Calculated properties

Q: What does HSE06 on r2SCAN geometries give for an O atom (bonded to 2 Ga; 3.72 Å from the defect) at an O vacancy with one H 4.0 Å away (charge +1; as H on metal; the missing O was bonded to 3 Ga; the metals nearest to the vacant site are Ga at 1.7 Å, Ga at 2.1 Å, Ga at 2.4 Å, Ga at 3.0 Å and Ga at 3.4 Å) in amorphous Ga-Zn mixed oxide with a molar Ga-to-Zn ratio of 5:1 (remark: such values missed their lab check; a learned potential made the glass; includes a lasting rearrangement of the glass)?
A: The ¹⁷O NMR quadrupolar coupling parameter C_Q is -5.11 MHz.

Q: What does HSE06 give for chromium incorporated on the aluminum sublattice in corundum (aluminum(III) oxide) (charge -2, spin 5/2, about C3 symmetry, nucleus: O with 3 Al at 1.78 to 1.87 Å, 2.5 Å from the atom with the most spin, mean of 3 alike)?
A: The ¹⁷O HFC principal value A_ii (lowest in magnitude) is -7.91 MHz, the intermediate-magnitude principal value of the ¹⁷O hyperfine tensor is -7.99 MHz, the largest-magnitude principal value of the ¹⁷O hyperfine tensor is -11.3 MHz and the A_iso^core(¹⁷O) is 0.45 MHz.

Q: What does r²SCAN give for aluminum incorporated on the zirconium sublattice paired with tantalum incorporated on the hafnium sublattice in ordered Hf0.5Zr0.5O2 (space group Pc) (an ordered alloy, in its lowest form at each charge) (remark: the supercell may bias an open shell's anisotropy; not checked against measurements)?
A: The sensitivity of the defect formation energy to biaxial tensile strain in the (001) plane, charge state -1, electron chemical potential at the VBM is 135 meV/% and the strain coefficient of the formation energy for uniaxial stress along [100], tension positive, charge state q = -1, E_F = VBM is 49 meV/%.

Q: What does one-shot HSE06 on r2SCAN+rVV10 orbitals and geometries give for a free-standing (101) film of 8 cation layers cut from polar orthorhombic (Pca21) ZrO2 (polar axis c, with 5 H2O taken up on each face per 37 Å² cell) (remark: not checked against measurements; it may have no barrier to the lower form; some molecules are loosely bound and turn easily; sensitive to the arrangement of H; only metastable; the k-mesh can miss a band edge)?
A: The electron affinity (positive polarization face) is 0.45 eV and the calculated bandgap energy (counting any surface states) is 4.60 eV.

Task: estimate the r2SCAN ΔSCF on r2SCAN+rVV10 geometries result for a C atom (in CH3O; bonded to 3 H and O) of the adsorbed product of the step MeOH → OMe* + H* (MeOH dissociates at a bond to H) on bare Ge(100), with buckled dimers (p(2×2)) (coverage 0.78 per nm²) (remark: the product may have lower forms).
Answer: C 1s core ionization energy (relative to the vacuum level of the surface with no adsorbate, calibrated using one experimental peak) 290.62 eV

Task: estimate the ωB97M-V//ωB97X-D3(BJ) result for the gas-phase dissociative ionization e⁻ + CoCp(SMe2) → CoCp⁺ + Me2S + 2 e⁻ (remark: not checked against measurements).
Answer: minimum energy thermochemically required for the reaction at 0 K 8.08 eV

Q: What does r²SCAN give for beryllium incorporated on the yttrium sublattice paired with the yttrium vacancy in cubic yttrium sesquioxide (in the lowest form on its migration path) (remark: the pair may not be bound; a rival form or path lies close; an unsure charge correction; not checked against measurements)?
A: The relaxation volume (charge state -4, electron reservoir at the VBM) is 9.2 Å³ and the defect relaxation volume in charge state -4 at E_F = E_CBM is -8.2 Å³.

Q: What does HSE06 give for titanium incorporated on the hafnium sublattice paired with the oxygen vacancy in orthorhombic hafnium(IV) oxide (space group Pca21) (charge -2, spin 1, on the O site with 4 Hf at a mean 2.18 Å, about C1 symmetry, nucleus: O with 3 Hf at 2.03 to 2.13 Å, 3.18 Å from the atom with the most spin) (remark: the electron may be partly the host's own)?
A: The ¹⁷O HFC principal value A_ii (lowest in magnitude) is -2.82 MHz, the intermediate-magnitude principal value of the ¹⁷O hyperfine tensor is -2.85 MHz, the largest-magnitude principal value of the ¹⁷O hyperfine tensor is -5.92 MHz and the A_iso^core(¹⁷O) is 0.58 MHz.

Q: What does rev-vdW-DF2//r2SCAN+rVV10 give for the etch step (*Si)(*SiF)SiF2 + H2O(g) → (*Si)SiF2(OH) + *SiHF (H2O breaking the Si-Si chain bond; once the site has reacted with 1 F2) on (110) surface of silicon with every outermost atom terminated by a single fluorine atom (1.25 nm² cell) (remark: not checked against measurements)?
A: The reactant adsorption energy (negative if bound) is -0.46 eV, the ΔE (separated reactants → product) is -0.70 eV and the ΔE_r for the best of the sites examined (separated reactants to product) is -0.74 eV.

Task: estimate the r²SCAN result for an interstitial titanium atom in cubic ordered AlSb0.125As0.875 (space group F-43m) (an ordered alloy).
Answer: nearest-neighbour Ti–Al distance, charge state +2 2.68 Å and nearest-neighbour Ti–Al distance, charge state +1 2.64 Å

Task: estimate the r2SCAN+rVV10 result for the reaction Zr-O + HCl → Zr-Cl + H-O of one molecule with one Zr-O bond in glassy Zr2Al2O7 (at one 2.17 Å bond picked for a low transition state and for a low product, with the attacked Zr bonded to 7 O, and the leaving O to 1 Al and 2 Zr at angles of 99° and 138° to the bond) (remark: this method missed its lab check on reaction energies; a learned potential made the glass; other bonds change too; the search is unsure in glasses with a metal; the molecule falls apart with no barrier; the attacked bond doesn't fully break).
Answer: reaction energy relative to the gas-phase molecule and the pristine glass (negative = exothermic) -0.32 eV

Q: What does RPBE on rescaled r2SCAN geometries give for cleavage on the (0001) plane of MoSi2 (space group P6222) (C40 structure, cut between atomic planes 2.19 Å apart, with Mo and Si outermost on both sides) (remark: not checked against measurements; treated as a metal, though r2SCAN gives it a small gap)?
A: The relaxed W_sep (1×1 cell, total for the two surfaces) is 3.72 J/m2, the unrelaxed cleavage energy (total for both faces) is 4.09 J/m2 and the rigid-block cohesive strength estimated at the separation of maximum traction in r2SCAN is 32.6 GPa.

Q: What does r²SCAN give for La-doped orthorhombic Pbcn Hf0.75Zr0.25O2 with 6.25% of cation sites doped and charge-compensating O vacancies on 1.56% of O sites (stress-free, one quasi-random Hf23Zr7La2O63 cell) (remark: not checked against measurements)?
A: The energy relative to the polar o-phase (Pca2_1) is 48.6 meV per formula unit.

Q: What does HSE06 give for Si adatom on freestanding monolayer 1T-SnS2 (remark: depends on the cell's size; the same atoms are lower as another defect; not checked against measurements)?
A: The formation energy when neutral (from diamond-structure Si) is 1.96 eV.

Q: What does rev-vdW-DF2 give for the band of the antisymmetric C-H stretch of CH3 bonded to N (the higher in wavenumber of 2 such; 6 modes per cell) at the reacting site after the step La-O-H* + Hf(NMe2)4 → La-O-Hf(NMe2)3* + HNMe2 (earlier: LaCp3 binds at O-H and loses Cp as CpH, then H2O replaces the grafted group's Cp with OH, releasing CpH (twice)) on α-cristobalite SiO2(101) with 4.9 single silanols per nm² (1.6 nm² cell) (remark: other bonds also changed, which the equation doesn't show; the product may have lower forms)?
A: The avg. bond length (stretching bonds) is 1.104 Å.

Q: What does B3LYP-D4/C-PCM with no outer waters give for [Ce(NO3)(H2O)7]2+ in water (capped square antiprismatic, doublet, ligand bound by 2 O; ligand, in any protonation state: nitrate)?
A: The min. Ce–O bond length (ligand O) is 2.656 Å, the longest Ce–O(L) distance is 2.681 Å, the min. Ce–water bond length is 2.556 Å and the maximum Ce–O(water) bond length is 2.598 Å.

Q: What does G0W0@ωB97X-D3(BJ)//ωB97X-D3(BJ) give for gaseous Pd(hfac) (name: (hexafluoroacetylacetonato)palladium) (remark: not checked against measurements)?
A: The binding energy of occupied level 31, counted from the highest, with levels of like energy grouped is 25.5 eV, the binding energy of occupied level 32, counted from the highest, with levels of like energy grouped is 32.6 eV, the binding energy of occupied level 33, counted from the highest, with levels of like energy grouped is 38.2 eV and the binding energy of occupied level 34, counted from the highest, with levels of like energy grouped is 41.0 eV.

Q: What does LC-ωPBE-D3(BJ)/SMD//B3LYP-D4 with no outer waters give for the aqueous conversion of [Sn(C2HO4)(H2O)3]⁺ (roughly square pyramidal, singlet, ligand bound by 2 carboxyl O, protonated at carboxyl O) to [Sn(C2HO4)(H2O)2]⁺ (seesaw, singlet, ligand bound by 2 carboxyl O, protonated at carboxyl O) (balanced by liquid water; ligand, in any protonation state: oxalate) (remark: not checked against measurements)?
A: The standard free energy change ΔG° at 25 °C is -8.4 kJ mol⁻¹.

Q: What does r2SCAN+rVV10 give for Sn on Sb's site in GaAlSb2 (space group P-4m2) (an ordered alloy)?
A: The Bader charge on Sn for defect charge state q = 0 is -0.94 e and the Bader charge on Sn for defect charge state q = -1 is -0.97 e.

Task: estimate the r2SCAN molecular dynamics result for a recoiling Te atom in Sb2Te3 (tetradymite structure, bonded to 3 Sb, 140-atom cell at 0 K, at r2SCAN+rVV10's lattice, kicked along [-0.48 1 -0.52 -0.01], 46° from pointing at a bonded neighbour, on a line that passes 0.2 Å from the Te atom 4.3 Å ahead, one trajectory after a recoil of 14.3 eV).
Answer: PKA displacement magnitude Δr(t = 7.62 fs) 0.35 Å, PKA displacement magnitude Δr(t = 12.51 fs) 0.58 Å, PKA displacement magnitude Δr(t = 17.49 fs) 0.80 Å, PKA displacement magnitude Δr(t = 25.22 fs) 1.14 Å, PKA displacement magnitude Δr(t = 36.23 fs) 1.58 Å and PKA displacement magnitude Δr(t = 54.71 fs) 2.22 Å

Q: What does harmonic transition-state theory on RPBE//rev-vdW-DF2 give for decomposition of adsorbed CH2CCHC(CH)O to adsorbed CH2CCHCO and adsorbed CH on Al/Ru-terminated RuAl(110)?
A: The log10 k_fwd (s⁻¹) at 200 °C is 8.3, the log10 k_fwd (s⁻¹) at 300 °C is 9.1, the log10 k_fwd (s⁻¹) at 400 °C is 9.8 and the base-10 logarithm of the per-site reverse rate constant in s⁻¹ at 300 °C and unit coverages is 4.3.

Q: What does ωB97M-V/SMD//B3LYP-D4 with 12 explicit outer waters give for the ligand exchange [TiO(C2H4NO2)(OH)3(H2O)]²⁻ + C2H5NO2 → [TiO(C2H4NO2)2(OH)2]²⁻ + 2 H2O in water (ligand, in any protonation state: glycinate) (remark: not checked against measurements, and ωB97M-V/SMD's mean absolute error on binding constants is 2.5 log units)?
A: The log K value for the reaction at 25 °C is 5.4 and the standard Gibbs free energy of reaction at 25 °C is -31.1 kJ mol⁻¹.

Task: estimate the HSE06 ΔSCF on r2SCAN geometries result for an In atom (with a share of the trapped electrons; neighbours O at 2.18, 2.19, 2.20 and 2.46 Å; nearest metal Zn at 2.54 Å; 3.93 Å from the defect) at interstitial H (charge -1; as a hydroxyl; nearest metals Zn at 2.3 Å, Zn at 2.5 Å, In at 2.6 Å, In at 2.6 Å and In at 2.8 Å) in amorphous In-Zn oxide (In:Zn = 1:2) (remark: not checked against measurements; a learned potential made the glass; it may ionize in a larger cell; metals trap two of the electrons, and in HSE06 such forms are almost never as stable as charge +1; includes a lasting rearrangement of the glass; without the cell's charged background, about 0.2 eV higher per unit of positive charge).
Answer: In 3d core-level binding energy shift relative to the In average in the defect-free film -0.87 eV

Task: estimate the DD-r2SCAN result for osmium incorporated on the titanium sublattice in rutile titanium(IV) oxide (space group P42/mnm) (net spin 2 μB at charge 0 and 1 μB at charge -1) (remark: depends on the cell's size; the host also self-traps holes; such values missed their lab check).
Answer: FWHM at 0 K of the luminescence from hole capture by a centre of charge -1 0.43 eV

Q: What does RPBE give for a H adatom on Pd(111) (remark: not checked against measurements; the slab's magnetism may be an artefact)?
A: The adsorption energy relative to the free atom (negative = bound) is -2.748 eV.

Task: estimate the optB86b-vdW on r2SCAN geometries result for tin diffusion by exchange with a vacancy in tetragonal niobium trialuminide (space group I4/mmm) (on Al's site, paired with a vacancy of Al) (remark: not checked against measurements; activation energies built on it missed their lab check).
Answer: migration energy in the (001) plane 0.92 eV, upper-bound activation energy for migration in three dimensions 1.58 eV and E_saddle,max (solute hops) − E_min (solute–vacancy pair) 0.82 eV

Task: estimate the HSE06 result for an O vacancy near the interface of SiO2 on the polar faces of 4H-SiC (model 3) (5.2 Å into the amorphous SiO2 from interface 2, the C face, (000-1), of 4H-SiC against SiO2, at a site bonded to 2 Si) (remark: one site in one model; a metastable level; this method missed its lab check; includes rebonding).
Answer: mass-weighted atomic displacement on charge capture or emission, ΔQ (+1/0) 13.4 amu^½ Å

Task: estimate the harmonic transition-state theory on RPBE//rev-vdW-DF2 result for the reaction Ni(acac)2* + H* → Ni(acac)* + Hacac* on Ni/Si-terminated NiSi(111) precovered with 2.6 H per nm² (1.54 nm² cell, Hacac: acetylacetone (enol), acac: acetylacetonate) (remark: the layer rearranges into a higher form than its reference, and a lower one may exist; the barrier may be far too high, as the path may not begin at the reactant's lowest pose; only an estimate, as no saddle converged; may be too fast, as any rise to the separated fragments isn't counted).
Answer: log10 of the forward rate constant in s⁻¹ at 200 °C, per site at unit coverages -6.7, log10 of the forward rate constant in s⁻¹ at 300 °C, per site at unit coverages -3.4 and log10 of the forward rate constant in s⁻¹ at 400 °C, per site at unit coverages -1.2

Q: What does HSE06 ΔSCF on r2SCAN+rVV10 geometries give for a Cl atom (bonded to Mo, and to La of the surface; accepting 2 H bonds from O) of intact adsorbed MoO2Cl2 on hydroxylated (0001) slab of hexagonal La2O3 (OH coverage: 10.0 nm⁻²) (coverage 0.83 per nm²) (remark: not checked against measurements; one of several forms of this termination; the surface is metastable, as it has a lower form; partly dissociated, with a bond stretched by over 18%; a bond of the surface opens; a little less sure, as it converged slowly)?
A: The E_B(Cl 2p3/2) − E_B(Cl 2p3/2, Cl bonded to Mo in MoO2Cl2 gas) is -4.68 eV.

Task: estimate the HSE06 on r2SCAN geometries result for an O atom (bonded to 3 In and 1 Ga; 3.65 Å from the defect) at interstitial H (charge -1; as H on metal; nearest metals In at 1.8 Å, In at 2.0 Å, Ga at 2.4 Å, Ga at 3.3 Å and Ga at 3.6 Å) in amorphous In-Ga oxide (In:Ga = 2:1) (remark: such values missed their lab check; a learned potential made the glass; usually not the lowest form at this charge).
Answer: ¹⁷O NMR quadrupolar coupling parameter C_Q -0.91 MHz

Task: estimate the HSE06 result for an O vacancy near the interface of SiO2 on Si-strained Si0.5Ge0.5(001) (2.0 Å into the amorphous SiO2 from interface 1, total charge +1, reaction: among the atoms of Si-H-Si, a step that breaks Si-H and forms Si-Si and O-H) (remark: one path at one site in one model; a more direct path may be much lower; the products have a lower arrangement; not checked against measurements).
Answer: backward barrier 1.73 eV

Task: estimate the LAK on r2SCAN geometries result for an O atom (bonded to 2 In and 1 Ga; 2.92 Å from the defect) at interstitial H (charge -1; as a hydroxyl; nearest metals Ga at 2.4 Å, Ga at 2.5 Å, In at 2.6 Å, In at 2.9 Å and Ga at 3.3 Å) in a-InGaZnO (In:Ga:Zn = 3:2:1) (remark: such values missed their lab check; a learned potential made the glass; metals trap two of the electrons, and in HSE06 such forms are almost never as stable as charge +1).
Answer: ¹⁷O NMR quadrupolar coupling parameter C_Q 5.20 MHz